Computed values

the gas-phase reaction Ge(OtBu)4 → Ge(OH)(OtBu)3 + Me2C=CH2 by ωB97M-V//PBE0-D3(BJ) (remark: not checked against measurements) → ΔrH(298 K) 69.4 kJ/mol, ΔG_r at 298 K and 1 bar 6 kJ/mol, ΔG_r at 500 K and 1 bar -39 kJ/mol, ΔG_r at 700 K and 1 bar -84 kJ/mol
reaction of BCl3 with Si2Cl6 to form BCl2SiCl3 and SiCl4 in the gas phase by PBE0-D3(BJ)//ωB97X-D3(BJ) (remark: not checked against measurements) → reaction enthalpy ΔH_r (298 K) 3.8 kJ/mol
gas-phase reaction Mo(C6H6)2 → Mo(C6H6) + C6H6 by ωB97M(2)//PBE0-D3(BJ) (remark: not checked against measurements) → heat of reaction, ΔH, at 298 K 374.5 kJ/mol
gas-phase reaction GeBr4 + NH3 → GeBr3(NH2) + HBr by PBE0-D3(BJ) (remark: not checked against measurements) → ΔrH(298 K) 53.0 kJ/mol, entropy change of the reaction at 298 K and 1 bar 22 J/(mol K)
the gas-phase addition MoOCl4 + H2 → MoH(OH)Cl4 by PBE0-D3(BJ)//ωB97X-D3(BJ) (remark: not checked against measurements) → reaction enthalpy ΔH_r (298 K) 61.5 kJ/mol
gas-phase reaction WCl6 + CH3OH → W(CH3O)Cl5 + HCl by ωB97M-V//ωB97X-D3(BJ) (remark: this method missed its lab check on transition metals' reaction enthalpies) → reaction enthalpy ΔH_r (298 K) -68.1 kJ/mol, Δ_rG(100 °C, 1 bar) -68.4 kJ/mol, Δ_rG(200 °C, 1 bar) -68.5 kJ/mol, Δ_rG(300 °C, 1 bar) -68.7 kJ/mol, Δ_rG(400 °C, 1 bar) -69.1 kJ/mol
the gas-phase reaction AlH2(OEt) → AlH + EtOH by CCSD(T)//PBE0-D3(BJ) (remark: not checked against measurements) → ΔrH(298 K) 251.1 kJ/mol
gas-phase reaction Al(CH3CH(CH2)CH3)2(MeCp) → Al(CH3CH(CH2)CH3)(MeCp)(CH3) + CH3CHCH2 by optB88-vdW//PBE0-D3(BJ) (remark: not checked against measurements) → heat of reaction, ΔH, at 298 K 75.7 kJ/mol
gas-phase reaction PhEt → cyclo[C(CHCH3)CHCHCHCHCH] + H, PhEt: ethylbenzene by RPBE//PBE0-D3(BJ) (remark: not checked against measurements) → heat of reaction, ΔH, at 298 K 333.2 kJ/mol
homogeneous gas reaction in which TiF4 and AlI3 swap ligands to yield TiF3I and AlFI2 by CCSD(T)//ωB97X-D3(BJ) (remark: not checked against measurements) → reaction enthalpy ΔH_r (298 K) 1.6 kJ/mol
the gas-phase reaction Mo(cyclo[CH2CHCHCHCHCHCH])(CO)2 + HOSiH2OSiH2OH → MoH(cyclo[CH2CHCHCHCHCHCH])(OSiH2OSiH2OH)(CO)2, second reactant: a molecular model of a pair of neighbouring silanols; surface modeled: silica by PW6B95-D3(BJ)//ωB97X-D3(BJ) (remark: not checked against measurements; a species has a lower, rearranged form) → reaction enthalpy ΔH_r (298 K) -75.3 kJ/mol
the gas-phase reaction Pt(PF3)4 → Pt(PF3)3 + PF3 by optB88-vdW//PBE0-D3(BJ) (remark: not checked against measurements) → heat of reaction, ΔH, at 298 K 89.0 kJ/mol
gas-phase reaction MoOCl4 + Si(OH)2(OSiH3)2 → Mo(OSi(OH)(OSiH3)2)(OH)Cl4, second reactant: a molecular model of a geminal silanol; surface modeled: silica by PW6B95-D3(BJ)//ωB97X-D3(BJ) (remark: not checked against measurements) → reaction enthalpy ΔH_r (298 K) 23.4 kJ/mol
the gas-phase reaction Si(NHtBu)4 → Si(NH2)(NHtBu)3 + Me2C=CH2 by PBE0-D3(BJ) (remark: not checked against measurements) → ΔrH(298 K) 69.2 kJ/mol, entropy change of the reaction at 298 K and 1 bar 206 J/(mol K)
homogeneous gas reaction in which NbBr5 and AlI3 swap ligands to yield NbBr4I and AlBrI2 by CCSD(T)//ωB97X-D3(BJ) (remark: not checked against measurements) → reaction enthalpy ΔH_r (298 K) -6.2 kJ/mol
gas-phase reaction Al(CH3CH(CH2)CH3)I2 → AlHI2 + CH3C(CH2)CH3 by optB88-vdW//PBE0-D3(BJ) (remark: the same calculation in ωB97M-V missed its lab check) → heat of reaction, ΔH, at 298 K 103.2 kJ/mol